{"compound": "Mo2 Si1", "space_group": "I4/mmm, tetragonal", "method": "r²SCAN", "intrinsic resistivity at 300 K [μΩ·cm]": 38.6}
{"compound": "C1 N2 O1 Ti4", "space_group": "P2/m, monoclinic", "method": "r²SCAN", "intrinsic resistivity at 300 K [μΩ·cm]": 20.9}
{"compound": "Sc2 Zn1", "space_group": "I4/mmm, tetragonal", "system": "lattice fixed to that of Hf2Zn", "method": "r²SCAN", "intrinsic resistivity at 300 K [μΩ·cm]": 75.3}
{"compound": "La1 Sn1 Zn1", "space_group": "P4/nmm, tetragonal", "method": "r²SCAN", "intrinsic resistivity at 300 K [μΩ·cm]": 48.9}